DFT results

gaseous SiI2 (name: diiodosilylene) was studied in B2GP-PLYP-D3(BJ)//ωB97X-D3(BJ) (remark: not checked against measurements), where its EA_vert equals 1.45 eV, its adiabatic electron affinity equals 1.74 eV and its vertical photodetachment energy of the anion equals 1.80 eV. the dissociation of adsorbed SiH3SiH into adsorbed SiH3 and SiH on the Si-terminated Mo3Si(110) surface was studied in harmonic transition-state theory on r2SCAN+rVV10//rev-vdW-DF2 (remark: the same calculation in rev-vdW-DF2 missed its lab check on barriers), where its log10 of the site-normalized backward rate constant in s⁻¹ at unit coverages, 300 °C equals 5.8.